rev-vdW-DF2 run on Zn(C2H5)2F on the (110) surface of tungsten (remark: an adsorbate has partly split; some starts fell apart, so it may be short-lived) finished: shortest bond from adsorbate Zn to surface W = 2.66 Å, shortest bond from adsorbate C to surface W = 2.31 Å, shortest bond from adsorbate H to surface W = 2.03 Å, shortest bond from adsorbate F to surface W = 1.99 Å, longest Zn-C bond length within the adsorbate = 2.16 Å, C-C bond length within the adsorbate = 1.52 Å